DFT results

Mg2ZnP2 in P3m1 / DFT (r2SCAN) / principal component of the electric field gradient at the zinc site: 2.68 ×10²¹ V/m² / η_Q(Zn): 0.00 / absolute value of eQV_zz/h at the zinc nucleus: 7.90 MHz / highest zero-field quadrupole resonance frequency of the Zn nuclei: 2.37 MHz
Au1 Cu3 Sb4 Sr2 in P-4m2, no. 115 / DFT (r2SCAN) / principal component of the electric field gradient at the strontium site: 1.17 ×10²¹ V/m² / η_Q(Sr): 0.03 / absolute value of eQV_zz/h at the strontium nucleus: 8.60 MHz / highest zero-field quadrupole resonance frequency of the Sr nuclei: 1.43 MHz
Os4 Ta1 Ti5 in P4/mmm, no. 123 / DFT (r2SCAN) / principal component of the electric field gradient at the tantalum site: 6.47 ×10²¹ V/m² / η_Q(Ta): 0.00 / absolute value of eQV_zz/h at the tantalum nucleus: 496 MHz / highest zero-field quadrupole resonance frequency of the Ta nuclei: 106 MHz
Cm2O2S in P-3m1, no. 164 / DFT (r2SCAN) / principal component of the electric field gradient at the oxygen site: -1.22 ×10²¹ V/m² / η_Q(O): 0.02 / absolute value of eQV_zz/h at the oxygen nucleus: 0.755 MHz / highest zero-field quadrupole resonance frequency of the O nuclei: 0.227 MHz / principal component of the electric field gradient at the sulfur site: 1.37 ×10²¹ V/m² / η_Q(S): 0.00
Ge1 Rh4 V1 Zn2 in P4/mmm, no. 123 / DFT (r2SCAN) / principal component of the electric field gradient at the vanadium site: -6.19 ×10²¹ V/m² / η_Q(V): 0.00 / absolute value of eQV_zz/h at the vanadium nucleus: 7.78 MHz / highest zero-field quadrupole resonance frequency of the V nuclei: 1.67 MHz / principal component of the electric field gradient at the rhodium site: -2.20 ×10²¹ V/m² / η_Q(Rh): 0.80
C24H32FeN8O4 in P-1, no. 2 / r²SCAN+rVV10 / principal component of the electric field gradient at the iron site: 18.8 ×10²¹ V/m² / η_Q(Fe): 0.13
Hf1 In5 Zr6 in P2/m, no. 10 / DFT (r2SCAN) / principal component of the electric field gradient at the hafnium site: 6.35 ×10²¹ V/m² / η_Q(Hf): 0.66 / absolute value of eQV_zz/h at the hafnium nucleus: 518 MHz / highest zero-field quadrupole resonance frequency of the Hf nuclei: 106 MHz
Ba8 In2 Mg1 in Immm, no. 71 / DFT (r2SCAN) / principal component of the electric field gradient at the magnesium site: 0.80 ×10²¹ V/m² / η_Q(Mg): 0.91 / absolute value of eQV_zz/h at the magnesium nucleus: 3.83 MHz / highest zero-field quadrupole resonance frequency of the Mg nuclei: 1.03 MHz / principal component of the electric field gradient at the indium site: -4.56 ×10²¹ V/m² / η_Q(In): 0.86
Ca1 In1 Se2 in P4/mmm, no. 123 / r²SCAN+rVV10 / principal component of the electric field gradient at the calcium site: 0.74 ×10²¹ V/m² / η_Q(Ca): 0.00 / absolute value of eQV_zz/h at the calcium nucleus: 0.729 MHz / highest zero-field quadrupole resonance frequency of the Ca nuclei: 0.156 MHz / principal component of the electric field gradient at the indium site: 1.15 ×10²¹ V/m² / η_Q(In): 0.00
Cu1 O6 Sn1 Te1 in C2/c, no. 15 / r²SCAN+U / principal component of the electric field gradient at the copper site: -20.5 ×10²¹ V/m² / η_Q(Cu): 0.69 / absolute value of eQV_zz/h at the copper nucleus: 109 MHz / highest zero-field quadrupole resonance frequency of the Cu nuclei: 58.7 MHz / principal component of the electric field gradient at the tin site: 10.6 ×10²¹ V/m² / η_Q(Sn): 0.95
Sn2MoF8 in P-1 / r²SCAN+U+rVV10 / principal component of the electric field gradient at the tin site: -23.1 ×10²¹ V/m² / η_Q(Sn): 0.13 / principal component of the electric field gradient at the molybdenum site: -11.0 ×10²¹ V/m² / η_Q(Mo): 0.39 / absolute value of eQV_zz/h at the molybdenum nucleus: 5.87 MHz / highest zero-field quadrupole resonance frequency of the Mo nuclei: 1.71 MHz
Ra2PBr in R-3m / r²SCAN+rVV10 / principal component of the electric field gradient at the radium site: 10.3 ×10²¹ V/m² / η_Q(Ra): 0.00 / principal component of the electric field gradient at the phosphorus site: 1.06 ×10²¹ V/m² / η_Q(P): 0.00 / principal component of the electric field gradient at the bromine site: -1.27 ×10²¹ V/m² / η_Q(Br): 0.00